DFT results

## PdNiCr$_{8}$ [#65]
PBEsol results
remark: doubtful: the cell and its end members may not have kept one structure
enthalpy of mixing ΔH$_{mix}$ from the Fmmm end members Cr$_{4}$Ni and Cr$_{4}$Pd: -11.31 meV/atom